Computed values

Compound, Space group, System, Functional, Remark, Isotropic hyperfine interaction with the ²⁹Si nucleus [MHz], Anisotropic HF interaction constant b for ²⁹Si (defined by A∥ = a + 2b) [MHz]
disilicon dinitride oxide, Cmc2_1, "substitutional iron on the silicon site (Fe_Si), charge -2, spin 2, about C1 symmetry, nucleus: Si with 3 N at 1.64 to 1.75 Å and 1 O at 1.65 Å, 2.97 Å from the atom with the most spin", HSE06 hybrid DFT, the isotropic part lacks core polarization, -0.97, -0.48
4H-carborundum, -, "magnesium-hydrogen pair (Mg_Si–H_i), 4H polytype, charge +1, spin 1, on the quasi-cubic site of Si, about Cs symmetry, nucleus: Si with 4 C at 1.85 to 1.90 Å, 3.74 Å from the atom with the most spin", HSE06 hybrid DFT, the isotropic part lacks core polarization, 10.5, 0.17
diamond cubic elemental silicon, Fd-3m, "interstitial germanium atom (Ge_i), charge +1, spin 1/2, about C3v symmetry, nucleus: Si with 4 Si at 2.35 to 2.36 Å, 4.51 Å from the atom with the most spin, mean of 3 alike", r²SCAN on HSE06 geometries, this charge is never the stable one; probably depends on the cell's size; the isotropic part lacks core polarization, -60.2, -1.25
β-trisilicon tetranitride, P6_3/m, "substitutional zinc on the silicon site (Zn_Si), charge -1, spin 1/2, about Cs symmetry, nucleus: Si with 4 N at 1.73 to 1.74 Å, 3.33 Å from the atom with the most spin, mean of 2 alike", HSE06 hybrid DFT, the isotropic part lacks core polarization, 2.97, -0.48
alpha-quartz silicon dioxide, -, "fluorine-hydrogen pair (F_i–H_i), charge +1, spin 1/2, about C1 symmetry, nucleus: Si with 4 O at 1.60 to 1.81 Å and 1 F at 1.63 Å, 1.81 Å from the atom with the most spin", DD-PBE0 on HSE06 geometries, "HSE06, which gave the structure, may spread the hole too far; the isotropic part lacks core polarization", 22.4, -0.98